Computed values

| formula | symmetry | system | functional | remark | surface energy [J/m²] |
|---|---|---|---|---|---|
| (110) tetragonal BiNbZr$_2$ surface | P4/mmm, no. 123 | 7.8 Å film | HSE06 | doubtful: it includes the strain energy of another functional's geometry | 1.42 |
| CaAlSiH | P3m1 | (11-20) surface, 10.3 Å film | LDA | doubtful: it includes the strain energy of another functional's geometry | 1.14 |
| Hf2WSi2 | P4/mbm | (100) surface, 9.9 Å film | MS-PBEl | doubtful: it includes the strain energy of another functional's geometry | 2.66 |
| (0001) hexagonal Sn$_3$Pd$_2$ surface | P6$_3$/mmc, no. 194 | 13.0 Å film | HSE06 | doubtful: it includes the strain energy of another functional's geometry | 0.90 |
| (110) orthorhombic InAu$_2$Mg$_3$ surface | Pmc2$_1$, no. 26 | 4.0 Å film | HSE06 | doubtful: it includes the strain energy of another functional's geometry | 0.82 |
| CaCuIn2 | Cmcm | (010) surface, 16.0 Å film | MACE-MPA-0 (machine-learned potential) | - | 0.62 |
| (101) tetragonal Al$_4$NiY$_2$Si$_2$ surface | I4/mmm, no. 139 | 8.0 Å film | vdW-DF2 | doubtful: it includes the strain energy of another functional's geometry | 1.00 |
| (010) monoclinic Ni$_3$Sb$_2$As$_2$ surface | P2$_1$/c, no. 14 | 12.7 Å film | HSE06 | doubtful: it includes the strain energy of another functional's geometry | 0.83 |
| CaHgSn | P63mc | (10-10) surface, 16.6 Å film | HSE12s | doubtful: it includes the strain energy of another functional's geometry | 0.94 |
| (11$\bar{2}$0) rhombohedral PtBa$_2$Si surface | R3m, no. 160 | 4.3 Å film | HSE06 | doubtful: it includes the strain energy of another functional's geometry | 0.52 |
| (010) monoclinic ordered Ta$_{0.5}$Nb$_{0.5}$P surface | Pc, no. 7 | 4.7 Å film | LDA | doubtful: it includes the strain energy of another functional's geometry | 2.54 |
| (001) orthorhombic NiYGeSi surface | Cmcm, no. 63 | 8.0 Å film | r2SCAN | - | 1.31 |
| (100) orthorhombic Ga$_3$NPSb surface | Imm2, no. 44 | 5.5 Å film | r2SCAN | - | 0.65 |
| (10$\bar{1}$0) hexagonal Al$_3$Ni$_2$IrY$_3$ surface | P$\bar{6}$2m, no. 189 | 12.1 Å film | PBEsol | - | 1.62 |
| (101) tetragonal Ga$_6$La surface | P4/nbm, no. 125 | 11.8 Å film | PET-MAD-S 1.6 (machine-learned potential) | doubtful | 0.84 |
| Hf3CuC | Cmcm | (110) surface, 12.6 Å film | BEEF-vdW | doubtful: it includes the strain energy of another functional's geometry | 2.34 |